Computed values

* a Ge dangling bond (backed by two Si and one Ge) near the interface of SiO2 on relaxed Si0.5Ge0.5(001), 0.9 Å into the Si0.5Ge0.5 from interface 1, total charge 0, reaction: Ge-H + H′2 → Ge-H′ + HH′: r²SCAN (remark: one path at one site in one model; HSE06 and r2SCAN have different tops; the same calculation in HSE06 missed its lab check) energy of the transition state relative to the neutral passivated site alone and H2 in the gas 3.36 eV
* fluorinated bixbyite In2O3(111) with 3.4 F/nm², reaction InI2* + F* + HI(g) → InI3* + HF(g) at a top In atom (originally bonded to 3 O and 3 F), in-plane supercell area: 1.78 nm2: HSE06-D3(BJ)//r²SCAN+rVV10 (remark: not checked against measurements; a state may be metastable) reaction energy of the ligand's uptake -0.72 eV
* amorphous Ga-Zn oxide (Ga:Zn = 1:2), O atom (bonded to 2 Ga and 1 Zn; 3.58 Å from the defect) at an O vacancy holding one H (charge +1; as H on metal; the missing O was bonded to 1 Ga and 2 Zn; nearest metals Ga at 1.7 Å, Zn at 1.9 Å, Zn at 3.3 Å, Zn at 3.3 Å and Ga at 3.3 Å): r²SCAN (remark: not checked against measurements; a learned potential made the glass; without the cell's charged background, about 0.2 eV higher per unit of positive charge; with the core hole its sign may differ) initial-state O 1s binding-energy shift (relative to its element's mean in the defect-free film) -0.10 eV, initial-state O 1s binding-energy shift (relative to the same atom without the defect) 0.00 eV
* 3C-SiC (F-43m) with Se on 6.25% of the C sites (3.0×10²¹ cm⁻³), periodic array of neutral dopants, at the undoped r2SCAN lattice, no spin-orbit coupling: r²SCAN (remark: the same calculation in HSE06 missed its lab check) computed change in the band gap on doping (between the host-like band edges) -0.183 eV
* Sc-doped tetragonal (P42/nmc) Hf0.5Zr0.5O2 with Sc on 12.5% of cation sites and compensating vacancies on 3.12% of O sites, epitaxially strained to the (001) plane of the polar phase at 0% biaxial strain, in its own lowest-energy orientation, single Hf14Zr14Sc4O62 SQS: PBEsol (remark: the same calculation in r2SCAN+rVV10 missed its lab check; the tetragonal cell has distorted in this method) energy relative to the polar Pca21 film 11.2 meV per formula unit
* fragmentation of surface-bound Rh(CH2CHCH2)3 into surface-bound Rh(CH2CHCH2)2 and CH2CHCH2 on the (111) face of rhodium initially covered by 1.9 CH2CHCH2/nm², periodic surface cell of 1.57 square nanometres: harmonic transition-state theory on RPBE//rev-vdW-DF2 (remark: the barrier may be far too high, as the path may not begin at the reactant's lowest pose; DFT didn't follow the whole path; may be too fast, as any rise to the separated fragments isn't counted; the reactant is unbound in this method, so this means little) log10 of the forward rate constant in s⁻¹ (200 °C) 10.4, log10 of the forward rate constant in s⁻¹ (300 °C) 10.9, log10 of the forward rate constant in s⁻¹ (400 °C) 11.2
* V_O–H complex near the a-La2O3/a-SiO2 interface, 3.1 Å deep in a-La2O3, measured from interface 1: r²SCAN (remark: one site in one model; a lower electronic state wasn't relaxed; not checked against measurements) binding energy (positive if bound) relative to a free H atom (charge -1 before and after) 3.48 eV, binding energy (positive if bound) relative to a free H atom (Fermi level at the CBM of amorphous La2O3) 3.48 eV
* decomposition of *HCOOH to *HCO and *OH on CH2CHCHCH2-modified Ru(0001) (CH2CHCHCH2 coverage 2.0 nm⁻²), periodic surface cell of 1.02 square nanometres: harmonic transition-state theory on optB88-vdW//rev-vdW-DF2 (remark: the same calculation in rev-vdW-DF2 missed its lab check on clean surfaces' barriers; an adsorbed state may be short-lived) log10 of the backward rate constant in s⁻¹ (300 °C, per site at unit coverages) 4.7
* N replacing O in amorphous HfO2 between ruthenium (0001) electrodes, distance to the outermost electrode plane 4.9 Å, interface 1, in am-HfO2, coordination 3 Hf, sheet density 10.5×10¹³ cm⁻²: r²SCAN (remark: one site in one model) charge state at the electrode's Fermi level -1 e, number of Bader electrons that the electrode gains from the defect -0.39, Bader charge of the N atom -1.70 e, length of the N atom's shortest bond, to Hf 2.020 Å
* an extra Cl atom in amorphous Ru80P20, mean over cells, without zero-point energy: RPBE on rescaled r²SCAN geometries (remark: not checked against measurements; for H in metallic glasses such barriers are mostly above the measured ones; a learned potential made the glass) activation energy of permeation (per atom, from Cl2 gas) 4.28 eV
* V_O near the orthorhombic HfO2(100)/amorphous SiO2 interface, layer: amorphous SiO2, distance from interface 1: 5.7 Å, bonded atoms: 2 Si: HSE06 (remark: one site in one model; includes a wider rearrangement of the stack; this method missed its lab check) transition level above valence band of orthorhombic HfO2 (+2/0) 2.45 eV, transition level below conduction band of orthorhombic HfO2 (+2/0) 3.58 eV, transition level above valence band of amorphous SiO2 (+2/0) 2.92 eV, transition level below conduction band of amorphous SiO2 (+2/0) 4.55 eV
* orthorhombic disilicon dinitride oxide (space group Cmc21), N antisite on the O site neighboring a N antisite on the O site, charge +1, spin 1/2, about Cs symmetry, nucleus: N with 3 Si at 1.70 to 1.73 Å, 2.75 Å from the atom with the most spin, mean of 2 alike: r²SCAN on HSE06 geometries quadrupole coupling eQVzz/h of ¹⁴N -2.20 MHz, net spin on the atom (in its Voronoi cell) 0.018 electrons
* reaction IrF6* → IrF5* + F* on Si-terminated IrSi(011) (axes b < a < c) precovered with 3.8 N(CH3)2 per nm², periodic surface cell of 1.57 square nanometres: optB88-vdW//rev-vdW-DF2 (remark: the same calculation in rev-vdW-DF2 missed its lab check on clean surfaces' barriers; the layer rearranges into a higher form than its reference, and a lower one may exist) activation barrier from the adsorbed reactant 0.41 eV
* Cu_Ni substitutional defect at the coincidence interface of NiSi2(111) terminated by Si and TiN(111) terminated by Ti, one impurity atom per 0.88 nm², near-coincidence match of 7:12 surface cells, in-plane rotation 10.9°, misfit accommodated by straining TiN -2.8% and -2.8%: PBEsol (remark: the same calculation in r2SCAN missed its lab check; an idealized interface, with no sites tried inside the TiN; the conductor would break within itself first) Rice-Wang change in the work of separation per solute atom (negative if embrittling) (solute on the NiSi2 fracture surface) 0.26 eV
* orthorhombic ordered Mg0.5Zn0.5O (space group Pmc21), interstitial Pt, alloy with an ordered atomic arrangement: G0W0@r²SCAN + r²SCAN relaxation energies (remark: a lower state may be missing; spin-orbit coupling matters here, and is left out; less sure for a partly filled d or f shell; the host's gap may be too narrow; not converged with the cell's size; not checked against measurements) transition level above valence band (+2/+1) 1.90 eV, transition level above valence band (+1/0) 2.37 eV
* wet-etch step in which aqueous HF2⁻ breaks the Ge-Si bond of the SiGe cluster model GeH2(SiH3)-SiH3, with 2 extra water molecules treated explicitly, 1 mol L⁻¹ etchant, direct pathway involving no adduct: ωB97M-V/SMD//B3LYP-D4 (remark: this method missed its lab check; ωB97M-V's barriers for Ge and SiGe are far above those from measured etch rates) gas-phase electronic part of the Gibbs energy barrier at 25 °C 73.0 kJ/mol, continuum solvation part of the Gibbs energy barrier at 25 °C 43.7 kJ/mol, zero-point part of the Gibbs energy barrier at 25 °C -5.8 kJ/mol, thermal enthalpy part of the Gibbs energy barrier at 25 °C 4.3 kJ/mol, entropic (-TΔS) part of the Gibbs energy barrier at 25 °C 40.3 kJ/mol